* monoclinic GaNi3Mn [C2/c, no. 15]: DFT-r2SCAN logarithmic volume derivative of the magnetic moment 0.82, bulk modulus B 173 GPa
* hexagonal Al3CrLa3Ge2 [P-62m, no. 189]: DFT-r2SCAN logarithmic volume derivative of the magnetic moment 0.77, bulk modulus B 69.3 GPa
* tetragonal Ga4Ru3Co [P4/mmm, no. 123]: DFT-r2SCAN logarithmic volume derivative of the magnetic moment 5.55, bulk modulus B 206 GPa
* orthorhombic Al2La3Si2 [Immm, no. 71]: DFT-r2SCAN logarithmic volume derivative of the magnetic moment 0.24, bulk modulus B 67.5 GPa
* La3Zn2Sn2 [Immm]: DFT-r2SCAN logarithmic volume derivative of the magnetic moment -1.61, bulk modulus B 57.9 GPa
* tetragonal Pd2V5Ti [P-4m2, no. 115]: DFT-r2SCAN logarithmic volume derivative of the magnetic moment 5.86, bulk modulus B 165 GPa
* V6NiPt [Pm-3]: DFT-r2SCAN logarithmic volume derivative of the magnetic moment 8.41, bulk modulus B 206 GPa
* tetragonal MnBaP [P4/nmm, no. 129]: r²SCAN+rVV10 logarithmic volume derivative of the magnetic moment 0.24, bulk modulus B 31.6 GPa